formula; space group; system; functional; heat of formation [eV per atom]
KNi3Pb5; #191; -; r2SCAN; -0.03
CNb2Sn MAX phase; -; -; r2SCAN; -0.48
Br2NbSe2Ta; #31; -; optB86b-vdW; -0.87
Sc3O3(OH)2F; Pmn21; -; r2SCAN; -3.13
BBaHO2; #14; -; r2SCAN; -2.25
I2Pd2Te; #141; -; r2SCAN+rVV10; -0.16
Ba2F3SbTe2; #31; spin-unpolarized; rev-vdW-DF2; -2.51
AuRhTh2; #38; -; r2SCAN; -0.82
As4Ho3In; #221; -; r2SCAN; -1.33
GaInO6Te; #149; -; r2SCAN; -1.61
B4CZr3; #194; -; r2SCAN; -1.02
alpha-PdBi2; C2/m; -; r2SCAN+rVV10; -0.21